Computed values

| compound | symmetry | system | theory | result |
|---|---|---|---|---|
| Mg4ScZn5 | P4/mmm | (110) surface, 9.2 Å film | r2SCAN | average nearest-neighbour interatomic distance 2.806 Å; closest atom–atom distance 2.795 Å |
| YPt₂Ge₂ | P4/nmm | neutral Cᵢ, 30-atom host supercell | PBEsol | mean density of states in a window of roughly ±0.4 eV centred on E_F 0.446 states/eV per atom |
| Hf3Ge2 | P4/mbm | Fe substituting for Ge, 1 in 12 | HSE06 | mean density of states in a window of roughly ±0.4 eV centred on E_F 0.499 states/eV per atom |
| CrMoPt₂Ni₁₂ | Cmmm | - | PBEsol | alloy formation enthalpy from the Fmmm parent compounds CrPtNi₆ and MoPtNi₆ 2.577 meV per atom; Poisson's ratio (Voigt–Reuss–Hill average) 0.318; isotropic aggregate V_P 5.722 km s⁻¹; transverse acoustic velocity v_T in polycrystalline form 2.956 km s⁻¹; Debye characteristic temperature from elastic data 438.6 K |
| InSe₂ | - | 2D form | LDA | E_vac − E_CBM 5.15 eV |
| RhCo₂Ni₃Al₆ | P4mm | - | PBEsol | mean density of states in a window of roughly ±0.4 eV centred on E_F 0.464 states/eV per atom; highest spin magnetic moment among all atomic sites 0.156 μ_B |
| HfSTe | Pm | sheet, 1 layer | r2SCAN+D3(BJ) | average nearest-neighbour interatomic distance 2.645 Å; z_max − z_min of the atomic positions 3.637 Å; a-axis length 3.816 Å; b-axis lattice constant 6.549 Å |
| TaCoNi₂ | I4̄m2 | - | SevenNet-l3i5 (machine-learned potential) | bulk elastic modulus 208 GPa |